Calculated properties

r2SCAN run on Sc4GeS2 (Cmcm) finished: 450 nm reflectance = 40 %, 550 nm reflectance = 39 %, 633 nm reflectance = 39 %, 650 nm reflectance = 40 %
r2SCAN run on Pd₆PtZn (Fm-3m, No. 225) finished: 450 nm reflectance = 60 %, 550 nm reflectance = 68 %, 633 nm reflectance = 74 %, 650 nm reflectance = 75 %
r2SCAN run on Cr₅Ir (P4/mmm, No. 123) finished: 450 nm reflectance = 56 %, 550 nm reflectance = 56 %, 633 nm reflectance = 56 %, 650 nm reflectance = 56 %
r2SCAN run on BaLaRuIn2 (P4/mmm) finished: 450 nm reflectance = 45 %, 550 nm reflectance = 46 %, 633 nm reflectance = 41 %, 650 nm reflectance = 41 %
r2SCAN run on ScHf₃Pd₄ (Pm, No. 6) finished: 450 nm reflectance = 42 %, 550 nm reflectance = 49 %, 633 nm reflectance = 51 %, 650 nm reflectance = 51 %
r2SCAN run on Dy3Os (Pnma) finished: 450 nm reflectance = 53 %, 550 nm reflectance = 53 %, 633 nm reflectance = 52 %, 650 nm reflectance = 52 %
r2SCAN run on Ba₃Pt₄In₂Ga₂ (P-3m1, No. 164) finished: 450 nm reflectance = 42 %, 550 nm reflectance = 62 %, 633 nm reflectance = 55 %, 650 nm reflectance = 55 %
r2SCAN run on MoAl₂ (Cmcm, No. 63) finished: 450 nm reflectance = 50 %, 550 nm reflectance = 46 %, 633 nm reflectance = 43 %, 650 nm reflectance = 43 %
r2SCAN run on Ni₉PdAl₂ (P4/mmm, No. 123) finished: 450 nm reflectance = 62 %, 550 nm reflectance = 66 %, 633 nm reflectance = 66 %, 650 nm reflectance = 66 %
r²SCAN+rVV10 run on AgCdSb (F-43m, No. 216) finished: 450 nm reflectance = 65 %, 550 nm reflectance = 66 %, 633 nm reflectance = 52 %, 650 nm reflectance = 51 %
r2SCAN run on ErNi₄B (P6/mmm, No. 191) finished: 450 nm reflectance = 59 %, 550 nm reflectance = 62 %, 633 nm reflectance = 62 %, 650 nm reflectance = 62 %
r2SCAN run on HfNb₃Ga₂C₂ (P3m1, No. 156) finished: 450 nm reflectance = 50 %, 550 nm reflectance = 48 %, 633 nm reflectance = 48 %, 650 nm reflectance = 49 %
r2SCAN run on Rh2Cu3Zn3 (Pmmm) finished: 450 nm reflectance = 53 %, 550 nm reflectance = 55 %, 633 nm reflectance = 56 %, 650 nm reflectance = 57 %
r²SCAN+rVV10 run on In3SnTe4 (I4/mmm) finished: 450 nm reflectance = 58 %, 550 nm reflectance = 56 %, 633 nm reflectance = 46 %, 650 nm reflectance = 45 %
r2SCAN run on Ca₃Pt₂Zn₉ (Immm, No. 71) finished: 450 nm reflectance = 58 %, 550 nm reflectance = 67 %, 633 nm reflectance = 71 %, 650 nm reflectance = 72 %
r2SCAN run on Pd₆Ge₂Si (P-62m, No. 189) finished: 450 nm reflectance = 55 %, 550 nm reflectance = 55 %, 633 nm reflectance = 51 %, 650 nm reflectance = 50 %
r2SCAN run on Sc₃Pd₂Ge₄ (C2/m, No. 12) finished: 450 nm reflectance = 49 %, 550 nm reflectance = 53 %, 633 nm reflectance = 51 %, 650 nm reflectance = 51 %
r2SCAN run on La₂YPdPt₂Sn₃ (Amm2, No. 38) finished: 450 nm reflectance = 48 %, 550 nm reflectance = 48 %, 633 nm reflectance = 56 %, 650 nm reflectance = 57 %
r2SCAN run on Hf6Sn2B (P-62m) finished: 450 nm reflectance = 44 %, 550 nm reflectance = 56 %, 633 nm reflectance = 55 %, 650 nm reflectance = 56 %
r2SCAN run on Ca₂CuSn₆ (Amm2, No. 38) finished: 450 nm reflectance = 61 %, 550 nm reflectance = 64 %, 633 nm reflectance = 67 %, 650 nm reflectance = 67 %
r2SCAN run on YMg₃Zn (P2₁/m, No. 11) finished: 450 nm reflectance = 61 %, 550 nm reflectance = 64 %, 633 nm reflectance = 63 %, 650 nm reflectance = 63 %
r2SCAN run on BaPtAg (P-6m2, No. 187) finished: 450 nm reflectance = 43 %, 550 nm reflectance = 36 %, 633 nm reflectance = 39 %, 650 nm reflectance = 40 %
r2SCAN run on La3Ir2Zn9 (Immm) finished: 450 nm reflectance = 51 %, 550 nm reflectance = 55 %, 633 nm reflectance = 56 %, 650 nm reflectance = 58 %
r2SCAN run on Sm₃Pt₇Sb₄ (C2/m, No. 12) finished: 450 nm reflectance = 50 %, 550 nm reflectance = 48 %, 633 nm reflectance = 49 %, 650 nm reflectance = 49 %